Simulation summary

Compound & System & Functional & Remark & Result \\
\hline
Ge(111), with one H on each top Ge atom & reaction Ge-H* + ZnEt2 → Ge-ZnEt* + C2H6 (ligand exchange on a hydrogen-ended surface), 1.25 nm² cell & transition-state theory on HSE06-D3(BJ)//r2SCAN+rVV10 & not checked against measurements & log10 of the rate coefficient in s⁻¹ for crossing the barrier out of the adsorbed state at 300 °C 3.1; log10 of the rate coefficient in s⁻¹ for crossing the barrier out of the adsorbed state at 400 °C 4.6 \\
Ni(111) with a terrace F coverage of 1.2 nm⁻² & etch step *Ni + *F → NiF(g) (the Ni is an adatom, and takes F from the terrace), 0.83 nm² supercell & transition-state theory on rev-vdW-DF2//r2SCAN+rVV10 & not checked against measurements; a higher saddle may lie on the way; the products lie above the transition state & log10 of the rate coefficient for barrier crossing in s⁻¹ at 25 °C 8.5; log10 of the rate coefficient for barrier crossing in s⁻¹ at 250 °C 10.4; log10 of the rate coefficient for barrier crossing in s⁻¹ at 600 °C 11.4 \\
hydroxylated m-ZrO$_2$(001) with 7.5 bridging OH per nm² & reaction O-H* + WF6 → O-WF5* + HF (first ligand exchange), cell area 1.07 nm² & transition-state theory on rev-vdW-DF2//r2SCAN+rVV10 & r2SCAN+rVV10 missed its lab check on barriers & common logarithm of the rate coefficient in s⁻¹ for reaction from the adsorbed state at T = 400 °C 6.6 \\
clean Rh(111) & reaction Cl* + AlMe2* → AlMe2Cl (ligand's removal by a reducing agent's fragment; following AlMe2Cl → AlMe2* + Cl*; the grafted Al is bonded to three Rh of the surface), 0.99 nm² supercell & transition-state theory on rev-vdW-DF2//r2SCAN+rVV10 & not checked against measurements; its electronic state is in doubt; r2SCAN+rVV10's magnetism here may be an artefact; the products lie above the transition state & log10 of the rate coefficient for crossing the barrier, in s⁻¹, at 100 °C 8.9; log10 of the rate coefficient for crossing the barrier, in s⁻¹, at 200 °C 9.6; log10 of the rate coefficient for crossing the barrier, in s⁻¹, at 300 °C 10.1; log10 of the rate coefficient for crossing the barrier, in s⁻¹, at 400 °C 10.5 \\
amorphous Si3N4 with 4.3 NH2 and 4.3 NH per nm² & etch step (*N)3Si(NH2) + HF(g) + HF(g) → (*N)2SiF(NH2) + *NH + HF(g) (HF breaking the Si-N back bond, with a second HF as the proton's relay), at a site where one Si atom starts bonded to N at 1.73, N at 1.73, N at 1.79, N at 1.79 Å, 1.16 nm² cell & transition-state theory on HSE06-D3(BJ)//r2SCAN+rVV10 & r2SCAN+rVV10 missed its lab check on barriers; a higher saddle may lie on the way; its edge-sharing tetrahedra may be unusually reactive; one patch of a glass that a learned potential made; one site of one small amorphous model; the saddle may be that of another motion; the surface is metastable, as it has a lower form & log10 of the unimolecular rate constant in s⁻¹ at 25 °C, adsorbed state to transition state -2.0; log10 of the unimolecular rate constant in s⁻¹ at 250 °C, adsorbed state to transition state 4.2; log10 of the unimolecular rate constant in s⁻¹ at 600 °C, adsorbed state to transition state 7.5 \\
α-cristobalite SiO$_2$(101) with 4.9 single Si-OH groups per nm² & etch step (*O)3SiF + HF(g) + H2O(g) → (*O)2SiF2 + *OH + H2O(g) (HF breaking the Si-O back bond, with H2O as the proton's relay; biaxially strained by +4%), 1.76 nm² supercell & transition-state theory on ωB97M-V//r2SCAN+rVV10 & r2SCAN+rVV10 missed its lab check on barriers & log10 of the unimolecular rate constant in s⁻¹ at 25 °C, adsorbed state to transition state -5.3; log10 of the unimolecular rate constant in s⁻¹ at 250 °C, adsorbed state to transition state 1.9; log10 of the unimolecular rate constant in s⁻¹ at 600 °C, adsorbed state to transition state 5.7 \\
otherwise clean Si(001)-(2×1) & reaction SnCl3* → SnCl2* + Cl* (decomposition of an adsorbed fragment; the group's Cl moves to a surface Si atom that is three or more bonds from its site, and its Sn atom bonds to a surface Si atom that is three or more bonds from its site) at neighbouring atoms of two dimers in one row (Si-SnCl3 and Si-Cl), cell area 2.36 nm² & transition-state theory on HSE06-D3(BJ)//r2SCAN+rVV10 & r2SCAN+rVV10 missed its lab check on barriers; a state with two lone dangling bonds may have a lower, spin-polarized form; its electronic state is in doubt; the surface rearranged as it relaxed & log_10 of the elementary rate constant k in s⁻¹ for passage over the barrier at T = 400 °C 7.7; log_10 of the elementary rate constant k in s⁻¹ for passage over the barrier at T = 600 °C 8.8; log_10 of the elementary rate constant k in s⁻¹ for passage over the barrier at T = 800 °C 9.5; log_10 of the elementary rate constant k in s⁻¹ for passage over the barrier at T = 1000 °C 9.9 \\
hydroxyl-terminated hexagonal La$_2$O$_3$(0001) with a surface OH density of 10.0 nm⁻² & reaction O-La(C5H5)2* + H2O → O-La(C5H5)(OH)* + CpH (co-reactant's ligand exchange; following O-H* + LaCp3 → O-La(C5H5)2* + CpH; the grafted La is bonded to one O and two OH of the surface), 1.20 nm² supercell & transition-state theory on HSE06-D3(BJ)//r2SCAN+rVV10 & r2SCAN+rVV10 missed its lab check on barriers; the barrier may be largely the molecule's release from another site; the products lie above the transition state; the reference surface relaxed to a lower form; the surface rearranged as it relaxed & log10 of the rate coefficient in s⁻¹ for crossing the barrier out of the adsorbed state at 400 °C 7.3 \\
adsorbate-free bixbyite In$_2$O$_3$(111) & etch step *OH + *OH → *O + H2O(g) (H2O forming from OH and a neighbouring OH; once the site has reacted with 2 HBr), cell area 1.78 nm² & transition-state theory on RPBE//r2SCAN+rVV10 & not checked against measurements; the initial surface may have a lower form; the products lie above the transition state & log10 rate constant for passage through the transition state (s⁻¹, T = 25 °C) -8.9; log10 rate constant for passage through the transition state (s⁻¹, T = 250 °C) 0.5; log10 rate constant for passage through the transition state (s⁻¹, T = 600 °C) 5.4 \\
clean W(110) & reaction NMe2* → NMe* + CH3* (ligand's decomposition on a metal; following HNMe2 → NMe2* + H), 1.13 nm² supercell & transition-state theory on RPBE//r2SCAN+rVV10 & not checked against measurements & log10 of the rate coefficient for crossing the barrier, in s⁻¹, at 100 °C -3.7; log10 of the rate coefficient for crossing the barrier, in s⁻¹, at 200 °C -0.1; log10 of the rate coefficient for crossing the barrier, in s⁻¹, at 300 °C 2.3; log10 of the rate coefficient for crossing the barrier, in s⁻¹, at 400 °C 3.9 \\
H/Si$_{0.5}$Ge$_{0.5}$(100)-(2×1) at a coverage of one H on each dimer atom & etch step (*Ge)(*GeH)(*Si)Si(OH) + H2O(g) → (*Ge)(*Si)Si(OH)2 + *GeH2 (H2O breaking the Si-Ge dimer bond), Si site with initial bond lengths Si–O 1.66 Å, Si–Si 2.36 Å, Si–Ge 2.40 and 2.46 Å, cleavage of the 2.46 Å bond, 1.22 nm² surface cell & transition-state theory on HSE06-D3(BJ)//r2SCAN+rVV10 with a ωB97M-V cluster correction & r2SCAN+rVV10 missed its lab check on barriers; one random arrangement of the alloy & common logarithm of the rate coefficient in s⁻¹ for crossing the barrier from the adsorbed state at 25 °C -8.5; common logarithm of the rate coefficient in s⁻¹ for crossing the barrier from the adsorbed state at 250 °C 0.3 \\
otherwise clean GaAs(001) with the β2(2×4) reconstruction & reaction SH* → S* + H* (decomposition of an adsorbed fragment; the group's H moves to a surface As atom that is three or more bonds from its site, and its S atom bonds to a surface Ga atom that is two bonds from its site) at a threefold atom at the trench's edge and the dimer atom that it bears (Ga-SH and As-H), 2.55 nm² supercell & transition-state theory on RPBE//r2SCAN+rVV10 & r2SCAN+rVV10 missed its lab check on barriers & log10 of the rate coefficient for crossing the barrier, in s⁻¹, at 400 °C 5.2; log10 of the rate coefficient for crossing the barrier, in s⁻¹, at 550 °C 6.3; log10 of the rate coefficient for crossing the barrier, in s⁻¹, at 700 °C 7.1 \\
otherwise bare AlSb(110) & reaction C(CH3)3* → H* + CH2C(CH3)2(g) (β-hydride elimination; the group's β H atom goes to a surface Sb atom that is bonded to its site) at two bonded surface atoms (Al-C(CH3)3 and bare Sb), 1.61 nm² supercell & transition-state theory on rev-vdW-DF2//r2SCAN+rVV10 & not checked against measurements; a lower path may exist & log10 of the rate coefficient for crossing the barrier, in s⁻¹, at 400 °C 0.9; log10 of the rate coefficient for crossing the barrier, in s⁻¹, at 550 °C 3.1; log10 of the rate coefficient for crossing the barrier, in s⁻¹, at 700 °C 4.7 \\
otherwise bare InN(11$\bar{2}$0) & reaction CH3* → CH2* + H* (decomposition of an adsorbed fragment; the group's H moves to a surface N atom that is three or more bonds from its site, and its C atom bonds to a surface In atom that is two bonds from its site) at two bonded surface atoms (In-CH3 and N-H), 1.40 nm² supercell & transition-state theory on RPBE//r2SCAN+rVV10 & r2SCAN+rVV10 missed its lab check on barriers & log10 of the rate coefficient for crossing the barrier, in s⁻¹, at 400 °C 3.4; log10 of the rate coefficient for crossing the barrier, in s⁻¹, at 550 °C 5.1; log10 of the rate coefficient for crossing the barrier, in s⁻¹, at 700 °C 6.3 \\
hydroxylated bixbyite Y$_2$O$_3$(111) surface with a bridging OH density of 3.1 nm⁻² & reaction O-H* + O-Y(C5H5)2* → (O)2Y(C5H5)* + CpH (later ligand exchange; following O-H* + YCp3 → O-Y(C5H5)2* + CpH; the grafted Y is bonded to one O and one OH of the surface), 1.94 nm² supercell & transition-state theory on ωB97M-V//r2SCAN+rVV10 & r2SCAN+rVV10 missed its lab check on barriers & log10 of the rate coefficient for crossing the barrier, in s⁻¹, at 100 °C -14.0; log10 of the rate coefficient for crossing the barrier, in s⁻¹, at 200 °C -8.3; log10 of the rate coefficient for crossing the barrier, in s⁻¹, at 300 °C -4.6; log10 of the rate coefficient for crossing the barrier, in s⁻¹, at 400 °C -2.0 \\
hydroxylated α-Al$_2$O$_3$(0001) (5.1 terminal OH nm⁻², 5.1 bridging OH nm⁻²) & reaction O-H* + GaMe3 → O-GaMe2* + CH4 (first ligand exchange), cell area 1.37 nm² & transition-state theory on HSE06-D3(BJ)//r2SCAN+rVV10 & r2SCAN+rVV10 missed its lab check on barriers & common logarithm of the rate coefficient in s⁻¹ for reaction from the adsorbed state at T = 300 °C 6.1; common logarithm of the rate coefficient in s⁻¹ for reaction from the adsorbed state at T = 400 °C 7.0 \\
amorphous Si$_2$N$_2$O with NH$_2$, OH and NH surface densities of 1.7, 3.4 and 3.4 nm⁻², respectively & etch step (*NH)(*O)SiF2 + HF(g) + H2O(g) → (*O)SiF3···*NH2 + H2O(g) (HF adding across the Si-N back bond, with H2O as the proton's relay; once the site has reacted with 1 HF), 1.18 nm² cell, at the silicon atom that initially has bonds of 1.58 and 1.60 Å to fluorine, 1.62 Å to oxygen and 1.68 Å to nitrogen & transition-state theory on HSE06-D3(BJ)//r2SCAN+rVV10 & r2SCAN+rVV10 missed its lab check on barriers; a higher saddle may lie on the way; a lower path may exist; its edge-sharing tetrahedra may be unusually reactive; one patch of a glass that a learned potential made; one site of one small amorphous model; the surface is metastable, as it has a lower form & common logarithm of the rate coefficient in s⁻¹ for crossing the barrier from the adsorbed state at 25 °C -18.8; common logarithm of the rate coefficient in s⁻¹ for crossing the barrier from the adsorbed state at 250 °C -5.9; common logarithm of the rate coefficient in s⁻¹ for crossing the barrier from the adsorbed state at 600 °C 0.9 \\
($\bar{1}$11) facet of HfF$_4$ & ligand transfer F* + AlCl(CH3)2 → Cl* + AlF(CH3)2, which hands Cl to a top Hf atom (originally bonded to 6 F), 1.78 nm² supercell & transition-state theory on HSE06-D3(BJ)//r2SCAN+rVV10 & r2SCAN+rVV10 missed its lab check on barriers; a higher saddle may lie on the way; a lower path may exist; the products lie above the transition state & log10 of the unimolecular rate constant in s⁻¹ at 150 °C, adsorbed state to transition state 9.8; log10 of the unimolecular rate constant in s⁻¹ at 250 °C, adsorbed state to transition state 10.3; log10 of the unimolecular rate constant in s⁻¹ at 350 °C, adsorbed state to transition state 10.6 \\